First-principles data

At the DFT (PBEsol) level, a (001) film of InI (about 12 Å thick) shows an electron affinity of 3.69 eV.

According to HSE06 hybrid DFT, CuPt-ordered AlGaAs$_{2}$ (11$\bar{2}$0) (10.1-Å-thick slab) has an electron affinity of 4.19 eV.

At the rev-vdW-DF2 level, a 2D sheet of WSSe (space group No. 12) (2 ML) shows an electron affinity of 3.97 eV.

At the rVV10 level, a 2D sheet of 1T-HfSe$_{2}$ (2 ML) shows an electron affinity of 5.12 eV.